Simulation summary

SnTa2O6 [C2/m] by r2SCAN -> modulus of rigidity (G) 47.0 GPa, Young modulus 122 GPa, Poisson's ratio 0.30, ρ 7.35 g/cc, B 94.5 GPa, universal anisotropic index 0.99